Relaxed structures from a DFT study of these cases:
- P on Si's site with added H near the interface of HfO2/SiO2 on Si(001)
- P on Si's site near the interface of HfO2/SiO2 on Si(001)

They can include metastable forms and reference structures, such as a clean host or a free molecule. Learned potentials proposed many of the starting structures, and made any amorphous part.

A periodic cell (H4Hf33O130PSi121, charge -1), relaxed in r2SCAN:
289
Lattice="10.8885 0 0 0 10.8885 0 1.0762 -0.3654 37.9438" pbc="T T T"
O 2.876 2.722 0.111
O 8.343 8.104 0.166
Si 4.053 3.85 0.277
Si 9.482 9.265 0.253
Si 1.614 1.729 0.41
Si 2.026 7.047 0.365
Si 4.128 9.379 0.408
Si 7.223 6.968 0.489
Si 7.531 1.794 0.56
Si 9.205 3.573 0.595
Si 0.267 8.147 1.531
Si 2.852 0.045 1.603
Si 5.697 2.778 1.643
Si 8.506 0.015 1.705
Si 3.05 5.459 1.708
Si 5.658 8.191 1.738
Si 0.127 2.762 1.846
Si 8.334 5.382 1.785
Si 4.299 1.372 2.97
Si 9.814 6.79 2.988
Si 1.557 9.526 2.992
Si 7.062 9.567 3.043
Si 6.953 4.099 3.15
Si 1.589 4.153 3.066
Si 4.367 6.795 3.12
Si 9.81 1.289 3.186
Si 5.66 0.022 4.382
Si 2.959 2.734 4.373
Si 8.377 2.703 4.435
Si 0.245 5.487 4.436
Si 2.942 8.184 4.381
Si 8.436 8.159 4.364
Si 5.67 5.459 4.529
Si 0.285 10.833 4.488
Si 1.638 1.367 5.785
Si 7.013 1.36 5.783
Si 4.283 4.07 5.807
Si 9.765 4.086 5.772
Si 1.602 6.839 5.782
Si 7.089 6.826 5.795
Si 4.317 9.534 5.763
Si 9.765 9.494 5.793
Si 8.399 -0.002 7.117
Si 0.249 2.725 7.132
Si 2.945 5.466 7.14
Si 5.706 8.186 7.133
Si 2.985 0.016 7.158
Si 5.666 2.715 7.151
Si 8.413 5.434 7.16
Si 0.236 8.153 7.161
Si 4.342 1.365 8.544
Si 9.757 1.36 8.486
Si 1.597 4.105 8.5
Si 7.04 4.057 8.514
Si 4.356 6.791 8.488
Si 9.759 6.804 8.524
Si 1.605 9.525 8.494
Si 7.056 9.558 8.508
Si 11.103 -0.018 9.839
Si 3.009 8.177 9.825
Si 5.734 0.023 9.902
Si 8.37 2.666 9.886
Si 3.002 2.789 9.86
Si 5.69 5.415 9.879
Si 11.097 5.427 9.867
Si 8.402 8.192 9.872
Si 1.611 1.375 11.097
Si 1.623 6.811 11.133
Si 9.701 4.066 11.213
Si 7.043 6.813 11.208
Si 4.387 9.513 11.215
Si 4.408 4.047 11.321
Si 9.741 9.548 11.277
Si 7.022 1.368 11.367
Si 3.06 0.115 12.43
Si 11.085 2.645 12.451
Si 2.964 5.491 12.514
Si 11.236 8.212 12.508
Si 8.441 5.533 12.578
Si 5.695 8.11 12.641
Si 8.335 -0.088 12.752
Si 5.877 2.87 12.824
Si 1.617 4.003 13.697
Si 1.724 9.636 13.729
Si 4.421 1.328 13.936
Si 9.948 6.844 13.86
Si 9.738 1.386 13.95
Si 4.233 6.816 14.014
Si 7.025 9.313 14.2
Si 7.223 4.805 14.479
Si 0.563 0.22 15.137
Si 2.726 2.491 15.068
P 5.027 4.985 15.144
Si 11.073 5.171 15.072
Si 8.74 3.123 15.235
Si 3.293 8.727 15.224
Si 5.139 10.335 15.237
Si 8.352 7.599 15.394
O 7.623 6.143 15.521
O 1.63 1.372 15.58
O 10.017 4.068 15.744
H 0.972 5.82 16.151
O 8.198 2.264 16.538
O 3.032 3.273 16.469
O 11.195 10.276 16.543
H 5.404 -0.154 16.653
O 5.081 5.583 16.721
O 2.466 8.643 16.685
O 8.838 7.999 16.936
Si 1.261 9.377 17.509
O 6.45 3.646 17.863
Si 7.823 2.791 18.012
Si 2.589 3.378 18.001
O 10.075 5.92 18
O 1.062 3.951 18.141
Si 5.279 4.743 18.089
Si 9.761 7.497 18.173
O 11.17 8.292 18.212
O 9.189 3.513 18.566
O 3.815 4.259 18.643
O 2.712 1.919 18.672
Si 10.499 4.502 18.659
O 1.947 10.271 18.685
O 7.374 1.59 18.985
O 5.907 5.648 19.288
Si 2.05 0.751 19.54
O 8.977 7.733 19.619
O 11.436 1.279 19.899
O 6.625 10.125 19.978
Si 7.487 0.605 20.242
O 10.716 4.776 20.238
O 9.083 0.303 20.416
Si 6.348 5.229 20.788
O 2.887 0.544 20.91
Si 10.352 1.055 21.045
O 7.794 4.58 21.081
Si 9.172 8.004 21.204
Hf 5.973 8.833 21.29
O 5.256 4.185 21.425
O 6.338 6.691 21.519
O 10.339 8.97 21.57
O 7.047 1.243 21.655
O 3.221 5.778 21.664
Hf 9.685 4.487 21.812
O 10 2.439 21.896
O 4.126 8.256 21.907
O 7.827 8.592 22.03
O 9.299 6.606 22.087
O 1.524 7.718 22.149
O 2.83 3.155 22.168
Si 3.863 4.384 22.184
O 10.982 0.294 22.338
Si 2.986 7.204 22.371
O 5.37 10.296 22.575
Hf 3.122 1.044 22.796
O 11.26 4.828 23.146
Hf 0.657 9.253 23.115
Hf 7.551 6.65 23.319
O 2.548 9.968 23.309
Hf 6.553 0.868 23.535
O 4.881 1.979 23.589
O 1.556 1.828 23.724
O 3.813 4.618 23.845
O 6.441 5.022 23.819
Hf 10.402 1.558 23.948
O 8.379 2.004 24.008
O 8.829 4.884 23.954
O 3.315 7.218 24.048
O 5.854 7.626 24.055
Hf 4.416 9.201 24.116
Hf 1.817 3.843 24.163
Hf 10.4 6.051 24.722
O 11.431 7.848 24.655
O 10.605 10.623 24.735
O 8.695 7.469 24.782
O 6.196 10.16 24.89
Hf 7.478 3.626 25.011
Hf 5.013 5.936 24.983
O 3.693 0.356 25.056
O 10.975 3.087 25.257
O 1.351 5.497 25.459
O 6.557 1.685 25.551
Hf 4.519 2.214 25.72
O 2.691 3.024 25.891
O 5.562 4.026 25.933
Hf 2.128 7.332 26
O 3.691 8.785 26.024
O 6.675 6.282 26.328
O 3.731 6.036 26.505
O 8.579 9.784 26.522
O 9.763 6.011 26.602
Hf 6.793 -0.23 26.752
O 1.434 0.788 26.847
Hf 8.272 7.598 26.776
Hf 10.498 10.434 26.783
O 7.972 3.769 26.906
O 1.256 9.133 26.864
Hf 2.999 10.485 26.897
O 9.904 1.466 27.035
Hf 0.917 2.728 27.148
O 4.67 0.898 27.351
O 6.468 8.83 27.554
Hf 6.487 4.926 27.893
O 9.95 7.958 28.016
O 1.918 6.916 28.064
O 7.246 1.144 28.191
O 10.369 3.927 28.197
O 2.22 3.804 28.312
Hf 8.855 2.509 28.375
O 4.884 3.677 28.457
Hf 3.353 5.487 28.487
O 8.002 6.182 28.549
Hf 9.934 5.869 28.743
O 5.2 6.401 28.845
O 2.753 9.73 28.86
O 10.6 10.346 28.871
Hf 11.7 8.524 28.971
Hf 5.579 1.888 29.204
O 0.908 1.88 29.347
O 7.28 3.482 29.404
Hf 5.745 8.34 29.385
O 5.389 10.497 29.661
O 3.708 1.516 29.893
O 11.048 6.948 30.106
Hf 2.341 2.983 30.194
O 9.262 1.891 30.268
O 2.884 5.124 30.375
O 7.36 8.215 30.365
Hf 3.582 10.372 30.517
Hf 10.883 0.502 30.58
O 9.524 4.672 30.738
O 4.384 8.481 30.883
O 0.909 9.371 30.879
O 5.836 2.508 31.235
Hf 7.914 3.254 31.393
O 1.927 0.864 31.602
O 1.042 3.695 31.651
Si 7.696 8.413 31.933
Si 10.563 4.51 31.956
O 3.492 3.391 32.063
O 7.059 4.938 32.072
Hf 11.152 7.877 32.136
O 9.159 7.854 32.189
O 9.867 0.101 32.27
O 2.382 7.219 32.252
O 7.449 9.961 32.305
Si 4.817 2.605 32.511
Hf 2.5 5.192 32.459
O 7.795 1.714 32.621
O 11.223 5.823 32.615
O 3.192 9.844 32.694
O 6.489 7.599 32.754
Si 8.395 0.254 32.919
O 4.242 1.121 32.874
O 4.714 5.952 32.94
Si 2.729 0.481 32.991
Hf 4.041 7.96 32.956
O 9.748 3.598 33.06
Si 6.364 5.946 33.093
O 5.432 3.316 33.842
O 11.182 8.725 33.922
O 1.911 0.782 34.312
O 2.429 5.207 34.416
O 8.252 0.071 34.539
O 7.177 5.843 34.503
Si 9.973 3.443 34.725
O 3.401 7.625 34.808
O 11.5 2.886 35.058
O 8.776 2.514 35.244
O 9.247 7.471 35.227
O 3.478 2.544 35.313
O 9.629 4.919 35.271
Si 1.948 1.959 35.443
Si 5.106 2.799 35.375
Si 2.432 6.458 35.441
Si 10.744 8.143 35.358
O 6.19 1.568 35.513
Si 8.476 6.065 35.472
Si 7.804 1.244 35.56
O 11.81 6.98 35.714
O 5.442 3.809 36.608
O 10.808 9.227 36.593
O 1.865 1.269 36.903
O 2.866 5.893 36.898
O 7.862 5.997 36.97
O 8.161 0.783 37.052
H 5.854 9.584 37.139
H 10.758 3.625 37.203
O 4.127 7.876 37.861

A periodic cell (H4Hf33O130PSi121, charge -1), relaxed in r2SCAN:
289
Lattice="10.8885 0 0 0 10.8885 0 1.0762 -0.3654 37.9438" pbc="T T T"
O 2.866 2.709 0.11
O 8.33 8.09 0.167
Si 4.043 3.836 0.28
Si 9.47 9.25 0.256
Si 1.604 1.716 0.407
Si 2.013 7.028 0.369
Si 4.114 9.363 0.409
Si 7.21 6.954 0.487
Si 7.52 1.776 0.559
Si 9.191 3.555 0.593
Si 0.251 8.127 1.533
Si 2.836 0.029 1.6
Si 5.683 2.756 1.641
Si 8.491 -0.003 1.707
Si 3.036 5.441 1.712
Si 5.644 8.174 1.737
Si 0.113 2.743 1.844
Si 8.319 5.363 1.781
Si 4.281 1.353 2.966
Si 9.795 6.77 2.988
Si 1.541 9.508 2.989
Si 7.045 9.549 3.044
Si 1.571 4.133 3.067
Si 6.941 4.076 3.144
Si 4.354 6.778 3.122
Si 9.796 1.27 3.185
Si 5.637 0.003 4.378
Si 2.94 2.712 4.371
Si 8.36 2.681 4.434
Si 0.223 5.466 4.435
Si 8.415 8.138 4.365
Si 2.921 8.165 4.378
Si 5.659 5.435 4.521
Si 0.268 10.811 4.486
Si 1.62 1.343 5.785
Si 6.991 1.337 5.778
Si 4.267 4.052 5.796
Si 9.744 4.064 5.772
Si 1.578 6.821 5.778
Si 7.07 6.799 5.797
Si 4.294 9.515 5.759
Si 9.747 9.47 5.791
Si 8.369 -0.034 7.109
Si 0.228 2.701 7.127
Si 5.647 2.7 7.142
Si 2.925 5.446 7.125
Si 5.669 8.151 7.124
Si 2.962 -0.012 7.163
Si 8.405 5.419 7.169
Si 0.215 8.131 7.165
Si 4.326 1.345 8.533
Si 9.725 1.335 8.469
Si 1.581 4.09 8.482
Si 7.007 4.053 8.507
Si 4.3 6.783 8.494
Si 9.76 6.779 8.546
Si 1.579 9.498 8.507
Si 7.032 9.5 8.486
Si 11.061 -0.046 9.829
Si 2.969 2.767 9.838
Si 5.706 -0.035 9.861
Si 8.361 2.669 9.855
Si 5.649 5.421 9.868
Si 11.128 5.413 9.887
Si 2.957 8.148 9.874
Si 8.364 8.142 9.877
Si 1.572 1.358 11.068
Si 9.699 4.067 11.187
Si 7.005 6.771 11.236
Si 4.361 9.496 11.223
Si 7.036 1.293 11.269
Si 4.349 4.058 11.289
Si 1.617 6.778 11.255
Si 9.708 9.502 11.262
Si 2.976 0.08 12.405
Si 11.06 2.631 12.43
Si 5.769 2.713 12.638
Si 8.299 5.363 12.582
Si 11.102 8.141 12.576
Si 8.347 -0.071 12.71
Si 3.02 5.475 12.658
Si 5.686 8.128 12.662
Si 1.516 4.028 13.714
Si 1.604 9.641 13.725
Si 4.309 1.342 13.897
Si 9.69 6.777 13.893
Si 9.743 1.361 13.952
Si 6.857 4.226 14.053
Si 4.281 6.911 14.139
Si 6.982 9.459 14.169
Si 2.645 2.523 15.055
Si 8.597 3.043 15.113
Si 10.892 5.165 15.05
Si 0.53 0.232 15.164
Si 3.214 8.81 15.175
Si 5.053 10.41 15.213
Si 8.238 7.807 15.457
O 1.606 1.382 15.621
O 9.782 4.09 15.659
O 7.111 6.62 15.813
H 0.792 5.791 16.138
P 5.538 6.961 16.083
O 3.07 3.348 16.404
O 8.094 2.246 16.479
H 5.33 -0.07 16.622
O 11.167 10.294 16.575
O 2.451 8.69 16.673
O 5.036 5.646 16.858
O 8.905 8.108 16.948
Si 1.26 9.401 17.523
Si 2.581 3.407 17.938
O 6.431 3.654 17.884
Si 7.804 2.786 17.962
O 10.034 5.943 17.998
O 1.047 3.981 18.067
Si 5.276 4.737 18.163
Si 9.783 7.531 18.186
O 11.207 8.291 18.244
O 9.182 3.51 18.485
O 2.683 1.933 18.578
O 3.796 4.253 18.646
Si 10.479 4.506 18.616
O 1.943 10.292 18.702
O 7.394 1.59 18.965
O 5.917 5.625 19.36
Si 2.059 0.794 19.514
O 8.991 7.759 19.629
O 0.564 1.329 19.899
O 6.659 10.132 19.983
Si 7.509 0.623 20.234
O 10.705 4.745 20.2
O 9.107 0.33 20.424
O 2.919 0.616 20.875
Si 6.376 5.214 20.851
Si 10.379 1.08 21.048
O 7.822 4.566 21.122
Si 9.19 8.019 21.216
Hf 6.001 8.837 21.288
O 5.28 4.169 21.473
O 7.059 1.267 21.644
O 6.369 6.689 21.555
O 10.358 8.985 21.581
O 3.257 5.789 21.671
Hf 9.724 4.504 21.816
O 10.028 2.455 21.915
O 4.155 8.264 21.909
O 7.848 8.602 22.045
O 9.323 6.617 22.09
O 1.551 7.729 22.147
O 2.831 3.178 22.181
Si 3.878 4.393 22.206
O 11.022 0.311 22.331
Si 3.013 7.215 22.375
O 5.404 10.299 22.569
Hf 3.133 1.063 22.779
O 11.288 4.851 23.15
Hf 0.686 9.265 23.115
Hf 7.578 6.664 23.341
O 2.578 9.988 23.287
Hf 6.571 0.884 23.523
O 4.889 1.982 23.582
O 1.578 1.837 23.737
O 6.465 5.033 23.831
O 3.829 4.627 23.864
Hf 10.424 1.566 23.951
O 8.4 2.009 24.01
O 8.854 4.898 23.968
O 3.339 7.231 24.051
O 5.879 7.639 24.074
Hf 4.441 9.216 24.116
Hf 1.834 3.852 24.176
Hf 10.424 6.064 24.734
O 11.46 7.857 24.655
O 10.627 10.626 24.73
O 8.727 7.487 24.797
O 6.217 10.176 24.886
Hf 7.5 3.634 25.016
Hf 5.036 5.948 24.993
O 3.711 0.359 25.062
O 10.99 3.098 25.26
O 6.571 1.698 25.544
O 1.371 5.507 25.472
Hf 4.534 2.221 25.715
O 2.708 3.032 25.901
O 5.582 4.034 25.941
Hf 2.152 7.343 26.006
O 3.711 8.797 26.025
O 6.698 6.29 26.335
O 3.752 6.048 26.512
O 8.598 9.793 26.526
O 9.784 6.019 26.612
Hf 6.813 -0.221 26.748
O 1.45 0.795 26.848
Hf 8.292 7.608 26.788
Hf 10.518 10.442 26.783
O 7.991 3.776 26.912
O 1.274 9.14 26.868
Hf 3.017 10.495 26.901
O 9.919 1.473 27.033
Hf 0.932 2.735 27.154
O 4.686 0.912 27.352
O 6.484 8.842 27.554
Hf 6.504 4.932 27.898
O 9.964 7.965 28.026
O 1.939 6.926 28.07
O 7.26 1.152 28.188
O 10.384 3.931 28.202
O 2.232 3.812 28.317
Hf 8.871 2.513 28.378
O 4.897 3.69 28.465
Hf 3.371 5.492 28.493
O 8.018 6.187 28.556
Hf 9.95 5.872 28.75
O 5.216 6.41 28.849
O 2.768 9.739 28.866
O 10.616 10.353 28.87
Hf 0.828 8.529 28.975
Hf 5.591 1.895 29.203
O 0.919 1.885 29.345
O 7.293 3.484 29.406
Hf 5.755 8.35 29.385
O 5.404 10.506 29.663
O 3.719 1.523 29.892
O 11.066 6.95 30.11
Hf 2.352 2.988 30.196
O 9.274 1.894 30.27
O 2.897 5.129 30.378
O 7.37 8.217 30.362
Hf 3.598 10.38 30.521
Hf 10.895 0.505 30.581
O 9.532 4.677 30.74
O 4.398 8.488 30.887
O 0.914 9.375 30.883
O 5.845 2.511 31.236
Hf 7.923 3.256 31.395
O 1.937 0.867 31.6
O 1.05 3.699 31.651
Si 7.704 8.413 31.931
Si 10.571 4.513 31.958
O 3.499 3.393 32.064
O 7.064 4.939 32.068
Hf 11.159 7.879 32.138
O 9.166 7.852 32.188
O 9.874 0.101 32.268
O 2.388 7.223 32.254
O 7.455 9.961 32.301
Si 4.824 2.606 32.511
Hf 2.508 5.195 32.459
O 7.802 1.713 32.62
O 11.229 5.825 32.619
O 3.197 9.845 32.696
O 6.496 7.599 32.752
Si 8.402 0.254 32.915
O 4.249 1.121 32.87
O 4.718 5.954 32.937
Si 2.734 0.483 32.99
Hf 4.047 7.962 32.959
O 9.752 3.598 33.059
Si 6.368 5.946 33.089
O 5.435 3.316 33.844
O 11.183 8.726 33.926
O 1.912 0.781 34.308
O 2.435 5.203 34.415
O 8.256 0.067 34.535
O 7.178 5.839 34.499
Si 9.975 3.439 34.725
O 3.406 7.62 34.81
O 11.502 2.885 35.056
O 8.778 2.509 35.243
O 9.247 7.465 35.227
O 3.479 2.537 35.312
O 9.629 4.915 35.272
Si 1.948 1.956 35.441
Si 5.107 2.794 35.375
Si 2.434 6.453 35.441
Si 10.744 8.138 35.359
O 6.192 1.563 35.508
Si 8.475 6.06 35.471
Si 7.805 1.238 35.556
O 11.812 6.976 35.711
O 5.438 3.799 36.613
O 10.803 9.217 36.598
O 1.859 1.262 36.898
O 2.86 5.879 36.898
O 8.159 0.77 37.047
O 7.854 5.988 36.965
H 5.84 9.565 37.138
H 10.745 3.602 37.2
O 4.112 7.86 37.866

A periodic cell (H4Hf33O130PSi121, charge +1), relaxed in r2SCAN:
289
Lattice="10.8885 0 0 0 10.8885 0 1.0762 -0.3654 37.9438" pbc="T T T"
O 2.862 2.663 0.149
O 8.323 8.05 0.213
Si 4.037 3.793 0.287
Si 9.464 9.208 0.268
Si 1.589 1.676 0.402
Si 2.004 6.984 0.362
Si 4.11 9.322 0.429
Si 7.2 6.91 0.493
Si 7.512 1.735 0.553
Si 9.182 3.512 0.605
Si 0.243 8.075 1.542
Si 2.819 -0.015 1.61
Si 5.675 2.706 1.651
Si 3.021 5.394 1.718
Si 8.475 10.841 1.713
Si 8.301 5.313 1.796
Si 5.632 8.121 1.756
Si 0.099 2.69 1.855
Si 4.27 1.301 2.975
Si 9.784 6.717 2.998
Si 1.531 9.455 3.001
Si 1.56 4.08 3.074
Si 4.339 6.723 3.137
Si 7.035 9.498 3.055
Si 9.781 1.218 3.197
Si 6.927 4.022 3.161
Si 8.347 2.624 4.449
Si 2.927 2.655 4.381
Si 0.208 5.407 4.445
Si 2.907 8.108 4.396
Si 8.402 8.082 4.377
Si 5.623 10.833 4.391
Si 5.641 5.375 4.542
Si 0.252 10.752 4.499
Si 1.608 1.283 5.797
Si 6.979 1.275 5.792
Si 4.248 3.987 5.817
Si 9.734 4.004 5.788
Si 7.058 6.74 5.814
Si 1.561 6.758 5.794
Si 9.735 9.408 5.807
Si 4.283 9.456 5.777
Si 0.215 2.636 7.144
Si 2.902 5.378 7.146
Si 5.653 8.086 7.145
Si 8.355 10.789 7.124
Si 5.63 2.629 7.158
Si 8.395 5.356 7.185
Si 11.086 8.065 7.185
Si 2.946 10.813 7.181
Si 9.719 1.26 8.482
Si 1.562 4.019 8.513
Si 6.991 3.985 8.513
Si 4.28 6.712 8.512
Si 1.567 9.428 8.525
Si 7.026 9.429 8.508
Si 4.315 1.273 8.558
Si 9.746 6.709 8.576
Si 8.342 2.596 9.851
Si 2.954 2.692 9.866
Si 5.636 5.349 9.879
Si 11.113 5.345 9.928
Si 2.935 8.07 9.897
Si 8.354 8.076 9.912
Si 5.685 10.76 9.886
Si 11.049 10.765 9.85
Si 1.563 1.274 11.088
Si 9.674 3.973 11.198
Si 7.047 1.197 11.264
Si 4.326 4.012 11.309
Si 1.595 6.72 11.303
Si 6.956 6.717 11.26
Si 4.339 9.4 11.258
Si 9.707 9.425 11.299
Si 2.959 -0.021 12.432
Si 11.051 2.553 12.43
Si 5.688 2.55 12.598
Si 8.328 5.362 12.578
Si 2.994 5.407 12.71
Si 5.663 8.044 12.742
Si 11.081 8.068 12.651
Si 8.334 10.728 12.735
Si 1.491 3.945 13.716
Si 1.656 9.518 13.794
Si 4.277 1.226 13.941
Si 9.819 1.204 13.938
Si 7.118 3.845 13.921
Si 9.659 6.705 13.992
Si 6.966 9.397 14.215
Si 4.18 6.883 14.255
O 6.02 4.527 15.026
Si 2.625 2.453 15.057
Si 10.924 5.099 15.093
Si 0.582 0.129 15.197
Si 8.793 2.821 15.225
Si 3.237 8.779 15.338
Si 5.085 10.361 15.31
Si 8.165 7.769 15.53
O 1.607 1.32 15.66
O 9.858 3.985 15.714
P 5.628 5.822 15.812
O 6.925 6.7 15.992
H 0.85 5.755 16.139
O 3.075 3.342 16.345
O 8.177 2.137 16.573
O 11.151 10.235 16.596
H 5.385 -0.068 16.696
O 2.46 8.678 16.802
O 8.871 8.087 16.973
Si 1.25 9.431 17.621
O 6.557 3.765 17.736
Si 2.629 3.492 17.898
Si 7.869 2.816 18.016
O 1.105 4.069 18.041
Si 5.401 4.854 18.004
O 10.051 5.969 17.98
Si 9.768 7.545 18.237
O 11.183 8.328 18.316
O 3.874 4.463 18.388
O 9.26 3.527 18.48
O 2.775 2.07 18.629
Si 10.534 4.557 18.647
O 1.942 10.422 18.689
O 7.306 1.735 19.052
O 5.983 5.752 19.208
Si 2.104 0.912 19.546
O 8.95 7.779 19.636
O 0.612 1.458 19.902
O 6.672 10.2 19.969
O 10.755 4.812 20.21
O 9.144 0.44 20.297
Si 7.527 0.68 20.258
Si 6.4 5.33 20.748
O 2.969 0.67 20.874
Si 10.386 1.168 21.019
O 7.838 4.655 20.989
Si 9.18 8.085 21.224
O 5.274 4.299 21.335
Hf 5.995 8.935 21.317
O 6.392 6.788 21.466
O 10.362 9.05 21.523
O 3.236 5.858 21.622
O 7.139 1.265 21.698
Hf 9.712 4.569 21.817
O 4.147 8.327 21.832
O 10.005 2.53 21.882
O 2.889 3.226 22.134
O 9.317 6.681 22.079
O 1.547 7.804 22.104
O 7.855 8.686 22.056
Si 3.897 4.474 22.151
O 10.988 0.372 22.297
Si 3.009 7.288 22.333
O 5.358 10.397 22.581
Hf 3.182 1.124 22.796
O 11.293 4.898 23.117
Hf 0.681 9.327 23.089
Hf 7.571 6.739 23.329
O 2.57 10.049 23.27
Hf 6.585 0.925 23.576
O 4.925 2.06 23.604
O 1.587 1.899 23.679
O 3.843 4.712 23.804
O 6.468 5.102 23.776
Hf 10.43 1.625 23.938
O 8.856 4.945 23.919
O 8.408 2.071 24.016
O 3.337 7.31 24.009
O 5.869 7.709 24.015
Hf 1.856 3.911 24.143
Hf 4.419 9.286 24.125
O 11.457 7.908 24.619
O 10.637 -0.203 24.707
Hf 10.425 6.111 24.714
O 8.726 7.528 24.78
O 6.222 10.21 24.892
O 3.723 0.411 25.043
Hf 7.498 3.694 24.996
Hf 5.037 6.005 24.959
O 11.009 3.151 25.231
O 1.38 5.559 25.434
O 6.587 1.738 25.567
Hf 4.551 2.27 25.752
O 2.722 3.086 25.86
O 5.584 4.09 25.885
Hf 2.147 7.39 25.983
O 3.712 8.842 26.019
O 6.705 6.324 26.294
O 3.752 6.095 26.477
O 8.607 9.829 26.516
O 9.794 6.056 26.59
Hf 6.815 -0.2 26.768
O 1.463 0.843 26.824
Hf 8.296 7.644 26.782
Hf 10.522 10.493 26.766
O 7.993 3.814 26.889
O 1.27 9.179 26.851
Hf 3.015 10.532 26.906
O 9.93 1.524 27.011
Hf 0.934 2.779 27.131
O 4.698 0.916 27.349
O 6.506 8.851 27.552
Hf 6.504 4.962 27.869
O 1.936 6.959 28.046
O 9.959 7.987 28.027
O 7.277 1.174 28.192
O 10.39 3.969 28.187
O 2.248 3.833 28.291
Hf 8.876 2.55 28.369
O 4.914 3.673 28.384
Hf 3.358 5.527 28.463
O 8.014 6.217 28.53
Hf 9.947 5.903 28.745
O 5.212 6.418 28.821
O 10.62 10.387 28.847
O 2.761 9.771 28.857
Hf 11.709 8.56 28.966
Hf 5.604 1.919 29.198
O 0.922 1.916 29.329
O 7.293 3.517 29.393
Hf 5.763 8.356 29.382
O 5.413 10.51 29.643
O 3.731 1.544 29.882
O 11.072 6.973 30.102
Hf 2.358 3.008 30.179
O 9.277 1.925 30.258
O 2.915 5.147 30.353
O 7.369 8.208 30.369
Hf 3.612 10.397 30.511
Hf 10.897 0.533 30.567
O 9.531 4.701 30.737
O 4.401 8.5 30.879
O 0.9 9.399 30.872
O 5.849 2.537 31.229
Hf 7.925 3.279 31.387
O 1.939 0.889 31.587
O 1.057 3.729 31.63
Si 7.703 8.428 31.934
Si 10.575 4.535 31.951
O 3.502 3.414 32.053
O 7.069 4.957 32.075
Hf 11.157 7.901 32.133
O 2.39 7.245 32.247
O 9.167 7.873 32.197
O 9.877 0.123 32.253
O 7.455 9.982 32.281
Hf 2.513 5.217 32.438
Si 4.825 2.626 32.503
O 7.806 1.736 32.616
O 11.232 5.847 32.613
O 3.2 9.863 32.683
O 6.499 7.619 32.766
Si 8.404 0.272 32.897
O 4.249 1.141 32.863
O 4.718 5.972 32.929
Si 2.735 0.5 32.975
Hf 4.047 7.98 32.956
O 9.769 3.61 33.057
Si 6.368 5.964 33.091
O 5.428 3.326 33.849
O 11.184 8.723 33.94
O 1.913 0.789 34.299
O 2.435 5.2 34.398
O 8.262 0.07 34.519
O 7.169 5.845 34.509
Si 9.98 3.44 34.718
O 3.407 7.618 34.813
O 11.504 2.887 35.075
O 3.481 2.529 35.337
O 8.79 2.506 35.25
O 9.627 4.909 35.282
O 9.245 7.458 35.253
Si 1.948 1.952 35.438
Si 5.108 2.786 35.371
Si 2.437 6.444 35.428
Si 10.746 8.123 35.363
Si 7.812 1.235 35.541
O 6.199 1.562 35.507
Si 8.471 6.05 35.471
O 11.818 6.967 35.726
O 5.433 3.77 36.636
O 10.796 9.188 36.624
O 1.854 1.244 36.898
O 2.861 5.853 36.888
O 8.156 0.754 37.039
O 7.85 5.96 36.974
H 10.749 3.576 37.224
H 5.849 9.529 37.171
O 4.106 7.821 37.896
